Calculated properties

NiAl (Pm-3m), Ti-Ti pair (Ti on Al's site), CsCl type structure, 108-site supercell by r2SCAN => Ti–Ti distance in the lowest-energy configuration found 4.04 angstrom